Calculated properties

| Formula | Space group | Case | Functional | Remark | ²⁹Si Fermi contact term [MHz] | A_dip(²⁹Si) (A∥ = A_iso + 2A_dip) [MHz] |
|---|---|---|---|---|---|---|
| diamond cubic elemental silicon | - | substitutional Pt, charge +1, spin 1/2, about C3v symmetry, nucleus: Si with 4 Si at 2.35 to 2.37 Å, 7.79 Å from the atom with the most spin, mean of 3 alike | HSE | the isotropic part lacks core polarization | -9.27 | -2.06 |
| beta-trisilicon tetranitride | P63/m, #176 | pair made of an O interstitial and substitutional C on the N site, charge 0, spin 1/2, on the N site with 3 Si at a mean 1.74 Å, about Cs symmetry, nucleus: Si with 4 N at 1.73 to 1.74 Å, 4.81 Å from the atom with the most spin, mean of 2 alike | PBEsol on HSE06 geometries | the isotropic part lacks core polarization | -5.70 | -0.68 |